Computed values

Calculations on Ce-doped polar orthorhombic Hf0.5Zr0.5O2 (Pca2₁) with Ce on 12.5% of cation sites ((111)-oriented film at +2% biaxial strain, single Hf14Zr14Ce4O64 special quasirandom structure) with r2SCAN+rVV10 yield an average Bader charge of Ce of 2.42 e and an average Bader charge of Hf of 2.73 e.